Calculated properties

r2SCAN with HSE06 band edges run on Ag₂VO₂(AsO₄) in P1̄, Asᵢ defect, under the most favorable growth conditions for the defect (remark: further charges may be stable) finished: formation energy with Fermi level at valence band top (charge +2) = -1.14 eV